formula & case & method & remark & ¹⁷O quadrupolar coupling constant C_Q [MHz] \\
\hline
indium zinc oxide (amorphous, 1 In per 3 Zn) & O atom (bonded to 1 In and 3 Zn; 3.50 Å from the defect) at an O vacancy (charge 0; the missing O was bonded to 1 In and 3 Zn; nearest metals In at 1.7 Å, Zn at 1.8 Å, Zn at 2.1 Å, Zn at 2.5 Å and In at 3.3 Å) & LAK on r²SCAN geometries & such values missed their lab check; a learned potential made the glass; it may ionize in a larger cell & -2.34 \\